Q: What does G0W0@ωB97X-D3(BJ)//ωB97X-D3(BJ) give for gaseous SiCl2(NMe3) (name: dichloro(trimethylamine)silicon) (remark: not checked against measurements)?
A: The IE of occupied level 14, numbered from the top with degenerate levels merged is 21.2 eV, the IE of occupied level 15, numbered from the top with degenerate levels merged is 24.0 eV, the IE of occupied level 16, numbered from the top with degenerate levels merged is 24.1 eV, the IE of occupied level 17, numbered from the top with degenerate levels merged is 24.5 eV and the IE of occupied level 18, numbered from the top with degenerate levels merged is 30.2 eV.

Q: What does G0W0@ωB97X-D3(BJ)//ωB97X-D3(BJ) give for gaseous AlCl2(OCH2CF3) (name: dichloro(2,2,2-trifluoroethoxo)aluminium) (remark: not checked against measurements)?
A: The IE of occupied level 14, numbered from the top with degenerate levels merged is 18.5 eV, the IE of occupied level 15, numbered from the top with degenerate levels merged is 20.4 eV, the IE of occupied level 16, numbered from the top with degenerate levels merged is 21.6 eV, the IE of occupied level 17, numbered from the top with degenerate levels merged is 23.4 eV, the IE of occupied level 18, numbered from the top with degenerate levels merged is 24.9 eV and the IE of occupied level 19, numbered from the top with degenerate levels merged is 25.3 eV.